Computed values

With MVS, we obtain for GaB₄P₅ in R3m a density of states within about 0.4 eV of the Fermi energy of 0.060 states/eV per atom.

With vdW-DF2, we obtain for WC-type NbN a density of states within about 0.4 eV of the Fermi energy of 0.162 states/eV per atom.

Calculations on Ti substituting for Ta (next to 5 Ru and 3 Ta) in Ta2Ru in P-3m1 (1 in 24) with HSE06 yield a density of states within about 0.4 eV of the Fermi energy of 0.299 states/eV per atom.

With HSE06, we obtain for the neutral point defect V_{Mo} (site 1 of 3) in Al₂Mo₃Nb₃C₄ in P3m1 (simulation box of 48 atoms) a density of states within about 0.4 eV of the Fermi energy of 0.337 states/eV per atom.

Calculations on the neutral point defect Pt_{Au} (site 1 of 2) in Au₂PtY in I-4m2 (simulation box of 36 atoms) with r²SCAN yield a density of states within about 0.4 eV of the Fermi energy of 0.311 states/eV per atom.

Calculations on TiPdGe in P-62m with r²SCAN yield a density of states within about 0.4 eV of the Fermi energy of 0.580 states/eV per atom.

With rVV10, we obtain for the neutral point defect V_{Mo} (site 1 of 3) in Re₂Mo₃S₁₀ in Cm (simulation box of 30 atoms) (remark: doubtful: the average over energy may be far from the value at the Fermi level itself, and can even change the other way) a density of states within about 0.4 eV of the Fermi energy of 0.316 states/eV per atom.

Calculations on TlNb₅ in Cmmm with optB88-vdW yield a density of states within about 0.4 eV of the Fermi energy of 0.837 states/eV per atom.